iridium (#225), He bound to a monovacancy, helium with 12 Ir in its first coordination shell; DFT (r2SCAN); lowest of the three local vibrational mode energies of He (host atoms fixed) 66 meV; He vibrational energy ħω (middle of three modes, frozen host lattice) 66 meV; vibrational quantum hν of He in a rigid host (stiffest of three modes) 66 meV
transition state in the aqueous cleavage of the Ge-H bond of GeH2(SiH3)-H (a cluster model of SiGe) by water, 3 further explicit waters, in pure water, direct path with no adduct; at this point: Ge-O forms, Ge-H breaks and 4 H transfers; B3LYP-D4/C-PCM; d(Ge–H) for the bond to the leaving group 1.805 angstrom; imag. freq. (abs. value) 330 cm⁻¹; length of the forming Ge–O bond 2.079 angstrom; ∠(forming bond, bond to LG) 172 degrees
amorphous Al2SiO5, one H2O molecule, at one cell's lowest site, centred 2.35 Å from the nearest atom of the undisturbed glass, closest contact H to O 1.55 Å, at rest; r2SCAN+rVV10 (remark: a learned potential made the glass; for the intact gas, which may also react with the glass); ω_harm of the guest (7th highest mode, fixed host) 380 cm⁻¹; ω_harm of the guest (8th highest mode, fixed host) 310 cm⁻¹; ω_harm of the guest (9th highest mode, fixed host) 200 cm⁻¹
amorphous 4:2:3 indium-gallium-zinc oxide, O atom (bonded to 2 In and 1 Zn; to 2 In and 2 Zn without the defect; 2.23 Å from the defect) at interstitial H (charge -1; as a hydroxyl; nearest metals Zn at 2.3 Å, Zn at 2.3 Å, Zn at 2.5 Å, In at 2.7 Å and In at 3.1 Å); LAK on r2SCAN geometries (remark: such values missed their lab check; a learned potential made the glass; it may ionize in a larger cell; metals trap two of the electrons, and in HSE06 such forms are almost never as stable as charge +1); NQCC C_Q for ¹⁷O 4.19 MHz
bare Ru(0001), tetrakis(dimethylamido)hafnium adsorbed on a full inhibitor layer of acetic acid (bound by AcOH → C2H3O2* + ½ H2; 7.6 per nm²), 1.57 nm² cell, gas at 10 Pa; transition-state theory on optB88-vdW//r2SCAN+rVV10 (remark: not checked against measurements; with estimated vibrations); lg θ_eq for molecular adsorption at 250 °C, with no reactions considered -8.6
amorphous 2:2:1 indium-gallium-zinc oxide, In atom (bonded to 4 O; 3.30 Å from the defect) at interstitial H (charge -1; as a hydroxyl; nearest metals Ga at 2.3 Å, In at 2.5 Å, In at 2.7 Å, In at 2.9 Å and Zn at 3.2 Å); DFT (r2SCAN) (remark: such values missed their lab check, which had only other elements; a learned potential made the glass; metals trap two of the electrons, and in HSE06 such forms are almost never as stable as charge +1); ¹¹⁵In quadrupolar coupling constant C_Q -322 MHz; EFG asymmetry parameter η 0.54
amorphous InZnO_x (In/Zn = 1/5), O atom (of a hydroxyl; neighbours Zn at 2.00 Å (which has 3 O), Zn at 2.01 Å (4 O), Zn at 2.02 Å (4 O); H at 1.021 Å; 1.02 Å from the defect) at interstitial H (charge -1; as a hydroxyl; nearest metals Zn at 2.4 Å, Zn at 2.5 Å, Zn at 2.5 Å, Zn at 2.6 Å and Zn at 2.7 Å); r2SCAN ΔSCF (remark: a learned potential made the glass; metals trap two of the electrons, and in HSE06 such forms are almost never as stable as charge +1; includes a lasting rearrangement of the glass; without the cell's charged background, about 0.2 eV higher per unit of positive charge); O 1s core-level binding energy shift relative to the O average in the defect-free film 0.91 eV
intergranular Ni in bcc Mo (Σ19 (116)[1-10] symmetric tilt boundary), taking the place of molybdenum atoms, 1.63 solute atoms per square nanometre; LAK + Landauer transport (remark: the same calculation in r2SCAN missed its lab check on pure metals' clean boundaries; may not be converged); solute-induced increase in specific grain boundary resistance -0.099 fΩ m²; area-specific resistance 0.798 fΩ m²; average probability of electron reflection 48.7 %; Landauer conductance per unit cross-sectional area 0.6107 ×10¹⁵ S/m²
α-cristobalite SiO2(101) with 4.9 Si-CH3 per nm², surface Si atom (bonded to 3 O, and to O of the adsorbate; 2.3 Å below the adsorbate-free surface's top heavy atom) beside reacted O3 (turned into CH3O3 (with CH3 from the slab, on Si)), coverage 0.61 per nm²; r2SCAN ΔSCF on r2SCAN+rVV10 geometries (remark: its lab check passed, but had no case like this; other products may be lower); Si 2p3/2 BE (vs. E_vac of the adsorbate-free surface, one-point calibration to experiment) 107.68 eV; ΔBE(Si 2p3/2) vs. the substrate peak 0.22 eV; initial-state contribution to the Si 2p3/2 core-level shift relative to the substrate peak 0.21 eV; final-state contribution to the Si 2p3/2 core-level shift relative to the substrate peak 0.01 eV
6-atom Mo cluster on β-Si₃N₄(10-10) with 4.5 NH₂ and 4.5 NH per nm², lowest total energy among the structures sampled, no cluster-surface reaction; HSE06+D3(BJ)//r2SCAN+rVV10 (remark: the same calculation in r2SCAN+rVV10 missed its lab check; may include a change of the surface itself); energy released per atom on forming the adsorbed cluster from free gas-phase atoms (positive if exothermic) 3.25 eV
elemental silicon, Ge_Si-Crᵢ complex, charge +1, spin 5/2, about C2v symmetry, nucleus: Si with 4 Si at 2.33 to 2.35 Å, 4.8 Å from the atom with the most spin, mean of 2 alike; hybrid DFT (HSE06); atomic spin population (Voronoi partitioning) 0.008 electrons; s-orbital spin population in the atom's PAW sphere 0.002 electrons; integrated p spin density inside the atomic PAW sphere -0.002 electrons; atomic d spin population ρ_d (PAW sphere) 0.002 electrons
low-density amorphous InGaZnO₄ (5.24 g/cm³), O atom (bonded to 2 In, 1 Ga and 1 Zn at 2.08 to 2.33 Å), defect-free quenched configuration #1; LAK on r2SCAN geometries (remark: such values missed their lab check; a learned potential made the glass); NQCC C_Q for ¹⁷O -3.00 MHz
the reaction Ti(NH3)I4* → Ti(NH2)(HI)I3* on N/Ti-terminated TiN(100); optB88-vdW//rev-vdW-DF2 (remark: the same calculation in rev-vdW-DF2 missed its lab check; further bonds break past the saddle; the top lies below the separated reactants or products); reaction barrier measured from the adsorbed reactant 1.39 eV
fluorinated monoclinic HfO2(001), with 7.6 bridging F per nm², Mo atom (bonded to 2 O and 2 Cl, and to O of the surface) of intact adsorbed MoO2Cl2, coverage 0.95 per nm²; r2SCAN on r2SCAN+rVV10 geometries (remark: one of several forms of this termination; the surface is metastable, as it has a lower form; partly dissociated, with a bond stretched by over 18%; less sure, as electrons probably drifted into a level that the hole pulls down); final-state partial charge on Mo from Bader analysis, including the charge of the core hole 2.28 e; Bader electrons gained by the adsorbate upon core-hole creation (overestimates the charge transfer) 0.40
an isolated pair of neutral Nb and I atoms, lowest electronic state found, relative to the separate atoms; scalar-relativistic Hartree-Fock (remark: not checked against measurements); interatomic potential at 1.4 Å 60.65 eV; interatomic potential at 1.5 Å 42.01 eV; interatomic potential at 1.6 Å 28.69 eV; interatomic potential at 1.8 Å 12.41 eV; interatomic potential at 2 Å 4.336 eV; interatomic potential at 2.2 Å 0.374 eV
polar orthorhombic (Pca21) Hf0.5Zr0.5O2 with Ni on 6.25% of the cation sites and compensating vacancies on 3.12% of the O sites, stress-free, one quasi-random Hf15Zr15Ni2O62 cell; DFT (LDA) (remark: not checked against measurements); a-axis lattice parameter 5.172 angstrom; b-axis lattice constant 4.993 angstrom; lattice constant c 5.026 angstrom
unmodified tungsten (110), ordered monolayer of the phosphonic acid C11H25O3P (R-PO(OH)2 → RPO3H* + ½ H2, R = undecyl), coverage 4.04 molecules nm⁻², 2 per surface cell; optB88-vdW on rev-vdW-DF2 geometries (remark: not checked against measurements; noisy by about 0.05 eV); surface work function prior to functionalisation 5.07 eV
regular In–O bond near the interface between amorphous InGaZnO₄ and amorphous Al₂O₃ on top of it, 3.3 Å into the amorphous InGaZnO4 from interface 2, total charge 0, reaction: In-O + HF → In-F + H-O; HISS (remark: one path at one site in one model; a higher saddle may be missing; more than one step, with one saddle converged; no saddle lies above both ends; not checked against measurements); apparent activation energy relative to the separated neutral site and gas-phase HF 0.13 eV
isolated Mo adatom on one Co layer pseudomorphic with Rh(111); DFT (PBEsol) (remark: the same calculation in r2SCAN+rVV10 missed its lab check on metal adatoms; the added element's arrangement is assumed; one such structure, met by chance); atomic adsorption energy with respect to the isolated atom, once incorporated into or reconstructing the surface -6.542 eV
Ta(HF)(NH)F₄ adsorbed on the nitrogen-terminated (10-11) face of epsilon-phase TaN; rev-vdW-DF2 (remark: a bond is so stretched that an adsorbate may be little more than its pieces; some starts fell apart, so it may be short-lived); minimum adsorbate–surface Ta–N distance 2.08 angstrom; shortest tantalum-tantalum bond from adsorbate to surface 3.00 angstrom; minimum adsorbate–surface F–Ta distance 2.05 angstrom; minimum adsorbate–surface N–Ta distance 2.12 angstrom; internal F-H bond length of the adsorbate 0.95 angstrom; longest Ta-F bond length in the adsorbate 2.16 angstrom
Co (P63/mmc), cleavage on the (0001) plane, cut between atomic planes 1.98 Å apart; DFT (PBEsol); decohesion stress at 1.05 Å opening without atomic relaxation 26.7 GPa; decohesion stress at 1.4 Å opening without atomic relaxation 18.2 GPa; decohesion stress at 1.9 Å opening without atomic relaxation 9.46 GPa; decohesion stress at 2.6 Å opening without atomic relaxation 3.18 GPa; decohesion stress at 3.6 Å opening without atomic relaxation 0.42 GPa
the aqueous cleavage of the Si-Si bond of SiH2(OH)-Si(SiH3)(GeH3)2 (a cluster model of SiGe) by HF2⁻, 3 further explicit waters, etchant at 1 mol/L, associative path; ωB97M-V/C-PCM//B3LYP-D4 (remark: this method missed its lab check); ΔG‡(25 °C, largest rise from reactants or any earlier minimum) 55.9 kJ mol⁻¹; log10 k (Eyring, per bond, k in s⁻¹, 25 °C, 1 M etchant) 3.0
amorphous InZnO_x (In/Zn = 1/2), Zn atom (bonded to 5 O at 1.98 to 2.20 Å), defect-free quenched configuration #2; HSE06 on r2SCAN geometries (remark: such values missed their lab check; a learned potential made the glass; the sign means little, as η is near 1); ⁶⁷Zn NMR quadrupolar coupling parameter C_Q 13.7 MHz
polar orthorhombic Hf₀.₅Zr₀.₅O₂ (space group 29) with a cation-site Sn fraction of 6.25%, at zero stress, single quasirandom Hf₁₅Zr₁₅Sn₂O₆₄ supercell without domain walls, tensor axes: 1 long axis, 3 along P (P = 0 in fluorite); r2SCAN+rVV10 (remark: not checked against measurements); elastic constant C44 93 GPa; elastic constant C55 88 GPa; elastic constant C66 131 GPa
electron-induced ion-pair dissociation of gaseous InH₃(C₂H₄) into C₂H₄⁺ and InH₃⁻; CCSD(T)//ωB97X-D3(BJ) (remark: not checked against measurements); thermodynamic threshold (T = 0 K) 10.23 eV
gas-phase reaction HfF4(NCMe) → HfF4 + MeCN, NCMe: acetonitrile; ωB97M-V//PBE0-D3(BJ) (remark: not checked against measurements); bond dissociation enthalpy at 298 K 75.8 kJ mol⁻¹; Δ_rG (298 K, 1 bar) 37 kJ mol⁻¹; Δ_rG (500 K, 1 bar) 9 kJ mol⁻¹; Δ_rG (700 K, 1 bar) -20 kJ mol⁻¹
fcc Cu(111) with one substitutional Sn atom per cell in its top layer, A = 89 Å² per surface cell; DFT (r2SCAN); d_Cu-Sn (mean, added atom–substrate bonds) 2.76 angstrom
amorphous In-Ga-Zn oxide (In:Ga:Zn = 3:1:2), metal with a share of the trapped electrons at an O vacancy holding one H (charge -1; with two electrons trapped on metals); HSE06 ΔSCF on r2SCAN geometries (remark: not checked against measurements; a learned potential made the glass; most sites may ionize in a larger cell; some sites include a lasting rearrangement of the glass; most sites are probably less stable than at charge +1); site-to-site variation (1σ) in the In 3d core-level shift across the 16 sites where the atom in question is In 0.34 eV
the reaction CHOH* → HCO* + H* on Si-terminated CoSi2(111); optB88-vdW//rev-vdW-DF2 (remark: not checked against measurements); ΔE_rxn (species adsorbed separately) -0.48 eV
one Cs atom on free-standing monolayer 1H-TaS2 with one S vacancy in the upper face, at the transition state for passing through; rev-vdW-DF2; height above the mid-plane of the sheet -0.47 angstrom; atoms-in-molecules (AIM) charge on Cs 0.65 e; Hirshfeld spin moment of Cs 0.00 μ_B; total spin magnetic moment 0 μ_B; minimum Cs–S separation 2.89 angstrom; minimum Cs–Ta separation 3.19 angstrom
few-layer WS₂ (N = 3) with AbA CaC AcA stacking order, stacking written from the bottom layer up, anion sites capitalized; rev-vdW-DF2 (remark: not checked against measurements); interplanar spacing across the van der Waals gap between layers 1 and 2 from the bottom 3.051 angstrom; interplanar spacing across the van der Waals gap between layers 2 and 3 from the bottom 3.056 angstrom
clean α-Al₂O₃(0001) surface, C atom (in CH3; bonded to 3 H, and to Al of the surface) of reacted SiMe3(OH) (split into C2H7OSi (on Al and O) and CH3 (on Al)), surface coverage 0.73 nm⁻²; r2SCAN ΔSCF on r2SCAN+rVV10 geometries (remark: not checked against measurements; other products may be lower); core-level C 1s binding-energy shift (relative to C bonded to 3 H and Si in gaseous SiMe3(OH)) -1.75 eV; initial-state part of the C 1s shift (relative to C bonded to 3 H and Si in gaseous SiMe3(OH)) -0.69 eV; final-state (screening) part of the C 1s shift (relative to C bonded to 3 H and Si in gaseous SiMe3(OH)) -1.06 eV